DFT results

1. 0.25 ML O(hcp)/Ru(0001)-(2×2), adsorbed atomic O, coverage 0.99 per nm²: r2SCAN on r2SCAN+rVV10 geometries (remark: a bond of the surface opens) work function with the adsorbate present 5.41 eV
2. Mo(110), with half a layer of O in threefold hollows (2×1), intact adsorbed EtSH, coverage 0.89 per nm²: r2SCAN on r2SCAN+rVV10 geometries (remark: at best metastable, as a reacted form is lower) work function with the adsorbate present 4.01 eV